Within HSE06, La6FeBi2 (space group P-62m) (on the lattice of Y6FeBi2) is found to have an average DOS within approximately ±0.2 eV of the Fermi level of 1.312 states/eV per atom.